Task: estimate the optB88-vdW//rev-vdW-DF2 result for Ru(CO)2 on CO/Ru(0001) at a precoverage of 7.9 CO/nm² (1.02 nm² cell) (remark: the same calculation in rev-vdW-DF2 missed its lab check on clean surfaces; an adsorbed state may be short-lived; a ligand is bound by another atom than usual).
Answer: change in adsorption energy from the clean surface (positive if weaker) 0.95 eV

Q: What does r2SCAN+rVV10//rev-vdW-DF2 give for MeCp-precovered Rh(111) (1.9 ligands/nm²) with adsorbed OH (1.57 nm² cell) (remark: the same calculation in rev-vdW-DF2 missed its lab check on clean surfaces; the slab's lower magnetic state isn't used; the clean surface's cell may differ in width)?
A: The change in adsorption energy from the clean surface (positive if weaker) is 0.03 eV.